Computed values

Task: estimate the r2SCAN+rVV10 on rev-vdW-DF2 geometries result for an ordered monolayer of the silanetriol C4H12O3Si (O-H* + R-Si(OH)3 → O-Si(OH)2R* + H2O, R = butyl) on hydroxylated rutile SnO2(110), with 4.7 terminal OH and 4.7 bridging OH per nm² (molecules packed at 4.66 per nm², 2 to a cell) (remark: not checked against measurements; sensitive to the slab's thickness; the silanes aren't cross-linked; includes a rearrangement of the surface).
Answer: reaction energy per molecule (from the uncoated surface and the gas, negative if favourable) -0.71 eV

Task: estimate the r2SCAN+rVV10 on rev-vdW-DF2 geometries result for an ordered monolayer of the sulfonic acid C4H10O3S (R-SO3H → RSO3* + ½ H2, R = butyl) on bare (110)-oriented tantalum surface (molecules packed at 5.21 per nm², 2 to a cell) (remark: not checked against measurements).
Answer: reaction energy per molecule (from the uncoated surface and the gas, negative if favourable) -2.91 eV and work function of the uncoated surface 5.00 eV

Task: estimate the r2SCAN+rVV10 on rev-vdW-DF2 geometries result for an ordered monolayer of the phosphonic acid C12H24F3O3P (R-PO(OH)2 → RPO3H* + ½ H2, R = 12,12,12-trifluorododecyl) on bare (111)-oriented iridium surface (molecules packed at 3.93 per nm², 1 to a cell) (remark: not checked against measurements; a thicker slab probably binds a little more strongly).
Answer: reaction energy per molecule (from the uncoated surface and the gas, negative if favourable) -2.52 eV

Task: estimate the BEEF-vdW on rev-vdW-DF2 geometries result for an ordered monolayer of the amine C8H19N (R-NH2 → RNH2*, R = octyl) on clean MgO(100) surface (molecules packed at 3.79 per nm², 1 to a cell) (remark: not checked against measurements).
Answer: reaction energy per molecule (from the uncoated surface and the gas, negative if favourable) -0.92 eV

Q: What does rev-vdW-DF2 give for an ordered monolayer of the amine C6H7N (R-NH2 → RNH2*, R = phenyl) on clean AlN(10-10) surface (molecules packed at 2.59 per nm², 2 to a cell) (remark: not checked against measurements; protons moved, so the layer isn't quite the equation's product)?
A: The reaction energy per molecule (from the uncoated surface and the gas, negative if favourable) is -3.11 eV and the reaction energy per area (from the uncoated surface and the gas, negative if favourable) is -8.1 eV/nm².

Q: What does r2SCAN+rVV10 on rev-vdW-DF2 geometries give for an ordered monolayer of the carboxylic acid C12H22O2 (R-COOH → RCOO* + ½ H2, R = undec-10-enyl) on bare (110)-oriented molybdenum surface (molecules packed at 3.58 per nm², 1 to a cell) (remark: not checked against measurements; a carboxylate has bent over, and binds through its carbon too)?
A: The reaction energy per molecule (from the uncoated surface and the gas, negative if favourable) is -3.33 eV.

Q: What does optB88-vdW on rev-vdW-DF2 geometries give for an ordered monolayer of the amine C10H6F17N (R-NH2 → RNH2*, R = 1H,1H,2H,2H-perfluorodecyl) on adsorbate-free monoclinic ZrO2(-111) surface (molecules packed at 3.38 per nm², 3 to a cell) (remark: not checked against measurements)?
A: The reaction energy per molecule (from the uncoated surface and the gas, negative if favourable) is -2.28 eV.

Task: estimate the BEEF-vdW on rev-vdW-DF2 geometries result for an ordered monolayer of the carboxylic acid C13H26O2 (R-COOH → RCOO* + ½ H2, R = dodecyl) on bare (110)-oriented tungsten surface (molecules packed at 4.72 per nm², 1 to a cell) (remark: not checked against measurements; a carboxylate has bent over, and binds through its carbon too).
Answer: reaction energy per molecule (from the uncoated surface and the gas, negative if favourable) -2.37 eV